DFT results

r²SCAN+D3(BJ) gives Sr3Ag2Zn in P2/m a N(E) within ~0.4 eV of E$_F$ of 0.718 states/eV per atom.

SCAN+rVV10 gives Ba$_2$CaSe$_3$ (barium calcium selenide) in P-3m1 a ΔE$_f$ of -2.30 eV atom⁻¹.